compound	space group	system	functional	remark	E_surf [J/m^2]
MgS	P63mc	(10-10) surface, 10.4 Å film	PBEsol	-	0.9
La2Au4Ag3	Fmmm	(001) slab, film thickness 7.2 Å	HSE06	doubtful: it includes the strain energy of another functional's geometry	0.8
SrRu2O6	P-31m	(10-11) slab, film thickness 13.5 Å	MACE-MPA-0 (machine-learned potential)	-	0.6
RbClF	I4/mmm	(001) slab, film thickness 9.2 Å	PBEsol	-	0.2
Pd2AuSi4	R-3m	(11-20) slab, film thickness 9.7 Å	r²SCAN+SOC	doubtful: it includes the strain energy of another functional's geometry	0.9
ordered Zr0.5Ti0.5Pd	P4/mmm	(110) slab, film thickness 8.7 Å	LDA	doubtful: it includes the strain energy of another functional's geometry	2.0
BaSrBiAt	R3m	(11-20) slab, film thickness 10.0 Å	HSE06	-	0.5
Fe3PtPd2	Pmmm	(110) slab, film thickness 8.7 Å	PET-OMat-S (machine-learned potential)	-	1.7
Y4ZnGa3	Imm2	(100) slab, film thickness 9.9 Å	BEEF-vdW	doubtful: it includes the strain energy of another functional's geometry	1.2
Nb3In	P4/mmm	(110) surface, 7.2 Å film	optB86b-vdW	doubtful: it includes the strain energy of another functional's geometry	2.1
K2AgVSe4	Fddd	(100) surface, 5.9 Å film	PBEsol	-	0.8
Rb3AuSn4	Pmmn	(100) slab, film thickness 17.7 Å	r2SCAN	-	0.3
SrCaNb2O6	I-42m	(100) surface, 8.4 Å film	r2SCAN	-	1.4
MnBiS2Br	C2/m	(100) slab, film thickness 18.7 Å	r2SCAN	not the ground state	0.4
Ti4MnCo5	P4/mmm	(110) slab, film thickness 8.3 Å	PBEsol	-	2.1
CrB-type MnB	-	(001) slab, film thickness 4.4 Å	HSE06	doubtful: it includes the strain energy of another functional's geometry	2.6
ZrPo	P63/mmc	(10-10) slab, film thickness 6.5 Å	HSE06	doubtful: it includes the strain energy of another functional's geometry	0.2
CoCu7	P21/m	(010) slab, film thickness 5.0 Å	PBEsol	-	2.0
TlZnCl3	C2/m	(001) slab, film thickness 4.9 Å	HSE06	-	0.0
SrMgZn2Ge2	P-3m1	(11-20) slab, film thickness 8.6 Å	GAM	doubtful: it includes the strain energy of another functional's geometry	0.4
ordered Hg0.75Zn0.25S	Cm	(010) slab, film thickness 6.1 Å	MACE-MPA-0 (machine-learned potential)	-	0.2
AuSn3Sb	P21/c	(010) slab, film thickness 8.9 Å	HSE06	doubtful: it includes the strain energy of another functional's geometry	0.4
NbW3	Fm-3m	(110) surface, 4.5 Å film	HSE06	doubtful: it includes the strain energy of another functional's geometry	3.3
Na3Ba3PBi2	P-62m	(10-10) surface, 14.5 Å film	HSE06	-	0.6
Ir3Cu2	R-3m	(0001) slab, film thickness 10.7 Å	MACE-MPA-0 (machine-learned potential)	-	2.1
W2Ga2Al7	C2/m	(010) slab, film thickness 12.2 Å	PET-OMat-S (machine-learned potential)	-	1.2
FeSbSe	P21/c	(010) slab, film thickness 12.1 Å	SevenNet-l3i5 (machine-learned potential)	-	0.6
CdZn4Se4Te	I-4m2	(100) slab, film thickness 6.2 Å	mBEEF	doubtful: it includes the strain energy of another functional's geometry	0.3
Ti5Rh4Pt	P4/mmm	(101) slab, film thickness 11.4 Å	r²SCAN+D3(BJ)	doubtful: it includes the strain energy of another functional's geometry	2.7
Sr4Te3	R-3m	(10-11) slab, film thickness 11.9 Å	mBEEF	doubtful: it includes the strain energy of another functional's geometry	0.7
Sc3Ru2PdIn3	P-62m	(10-10) slab, film thickness 6.6 Å	optB88-vdW	doubtful: it includes the strain energy of another functional's geometry	1.5
KLiCu2Cl4	I222	(001) slab, film thickness 8.0 Å	LDA	-	0.2